When B2 Co9 Si4 in I-42m is calculated with PBEsol+DMFT, the maximum dynamically screened moment of a d shell in the paramagnetic state is 0.240 μ_B and the maximum short-time (τ = 0) d-shell moment is 1.397 μ_B.

We ran r2SCAN meta-GGA on Al1 Cu1 Rh2 (110) in Fm-3m (film thickness 4.2 Å) and found that its mean NN distance is 2.499 Å, its slab thickness between the outermost nuclei is 2.288 Å and its shortest interatomic distance d_min is 2.478 Å.

We ran DFT (PBEsol) on Ge1 La3 Pd3 in Imm2 and found that its D(E) averaged from about 0.2 eV below to about 0.2 eV above EF is 0.606 states/eV per atom, its Voigt–Reuss–Hill shear modulus is 18.70 GPa, its VRH-averaged elastic modulus E is 51.88 GPa, its Poisson's ratio (Hill) is 0.387, its longitudinal wave velocity of the polycrystalline aggregate is 3.550 km s⁻¹ and its transverse acoustic velocity vT in polycrystalline form is 1.524 km s⁻¹.

When an ultrathin sheet of FeOCl-type ZrNCl (3-layer-thick film) is calculated with r2SCAN+D3(BJ), the ionization energy is 6.76 eV.

When a neutral Ge-on-Ca antisite in Ca2Cu4ZnGe3 in P-4m2 (30-atom cell, from the pure elements) is calculated with DFT (PBEsol), the formation energy E_f is 2.90 eV.

When Cr1 Na2 O4 (100) in I-42m (film thickness 8.3 Å) is calculated with HSE12s, the calculated lowest direct bandgap is 4.533 eV.

When Cu1 Hg1 I1 S1 (010) in Pna21 (film thickness 8.3 Å) is calculated with HISS, the electron affinity is 3.83 eV.

When Cl6 K1 Ni1 Rh1 in P312 is calculated with mBEEF, the calculated widest DOS gap near the Fermi level EF is 2.443 eV and the calculated E_LUMO − E_HOMO is 2.443 eV.

When molybdenum-site lanthanum (site 2 of 2) in β′-MoO3 in P21/c (substituted fraction x = 1/8) is calculated with DFT (PBEsol), the total magnetic moment per cell is 3 μ_B and the maximum local spin moment is 0.745 μ_B.

When Hf1 Nb1 Pd1 in P4/nmm is calculated with r2SCAN meta-GGA, the formation energy per atom is -0.45 eV atom⁻¹.

When indium-site lead (site 3 of 3) in ordered In0.5Al0.5P in Pm (substituted fraction x = 1/6) is calculated with DFT-LDA (remark: doubtful: it includes the strain energy of another functional's geometry), the substitution energy is 1.58 eV.

When carbon-site selenium in C1 V2 in P-3m1 (substituted fraction x = 1/9) is calculated with SCAN+rVV10, the D(E) averaged from about 0.4 eV below to about 0.4 eV above EF is 0.610 states/eV per atom.